Task: estimate the HSE06 on r2SCAN geometries result for an O atom (bonded to 1 In and 2 Ga at 1.84 to 2.07 Å) in amorphous InGaO_x (In/Ga = 1/5) (quenched sample no. 4, free of defects) (remark: such values missed their lab check; a learned potential made the glass).
Answer: quadrupole coupling C_Q of ¹⁷O 4.78 MHz

Task: estimate the r2SCAN meta-GGA result for polar orthorhombic (Pca2_1) Hf<sub>0.5</sub>Zr<sub>0.5</sub>O<sub>2</sub>, Sr on 3.12% of cation sites, compensating O vacancies on 1.56% of O sites, uncompensated O vacancies on 1.56% of O sites (no applied stress, random alloy modelled by one Zr<sub>16</sub>Hf<sub>15</sub>SrO<sub>62</sub> SQS, single-domain, axis convention: 1 the longest axis, 3 parallel to P on the fluorite-referenced branch) (remark: not checked against measurements).
Answer: elastic constant C11 338 GPa, elastic constant C22 384 GPa, elastic constant C33 381 GPa, elastic constant C23 129 GPa, elastic constant C13 109 GPa and elastic constant C12 136 GPa